DFT results

- SiC (carborundum) (F4̄3m, #216), Ni on Si's site at the Si core of the 90° Shockley partial, Burgers vector 1/6⟨112⟩, line along ⟨110⟩, glide plane (111), core structure: glide set, with the double-period reconstruction, one defect per 12.3 Å of line: HSE06 on r2SCAN geometries (remark: not checked against measurements) 0/-1 charge-state transition energy in the bulk crystal, away from the dislocation, referenced to the bulk valence band edge 0.92 eV
- GaP (F-43m), C on P's site at the Ga core of the 30° Shockley partial, Burgers vector 1/6⟨112⟩, line along ⟨110⟩, glide plane (111), core structure: glide set, with its core atoms paired along the line, one defect per 15.4 Å of line: HSE06 on r2SCAN geometries (remark: not checked against measurements; includes the potential of a charged line, which depends on the cell) (+1/-1) transition level above the bulk valence band maximum for the defect at the dislocation core 1.12 eV